Computed values

formula  space group  system  functional  remark  result  expt.
Nb5P6  P63/mcm  -  SevenNet-l3i5 (machine-learned potential)  without LO-TO splitting  top zone-centre optical mode 398 cm^-1  -
high quartz (O2Si)  -  uniaxial strain ∥ [0001]: +3%, transverse dimensions constant  DFT-r2SCAN  -  electron effective mass 0.52 mₑ  O2Si (amorphous): electron mass = 0.5 m_e (film, tunnelling effective mass, thermally grown thin oxide, Fowler-Nordheim tunnelling)
Ge2IrMo  P21  (001)-plane biaxial strain: -0.8%  MACE-MPA-0 (machine-learned potential)  -  mean atomic volume 15.1 Å3/atom  -
MgS2Se2Zn3  P3m1  -  WC  -  mh* (harmonic average over directions) 0.328 mₑ  -
CSi7  P3m1  under 3 GPa  GFN1-xTB (tight binding)  -  density of states within about 0.2 eV of the Fermi energy 0.050 states/eV per atom  -
MoS2  -  isolated sheet, isotropic in-plane strain of +4.5%  non-SCC DFTB+LJ (tight binding)  -  calculated E_gap 0.40 eV  -
LaO3Sc  P3m1  under 4 GPa  DFT-r2SCAN  -  dilatation ΔV/V -3.037 %  -
CaCd4Sb4Sr  P-3m1  (0001)-plane biaxial strain: +1%  WC  -  calculated E_gap 0.00 eV  -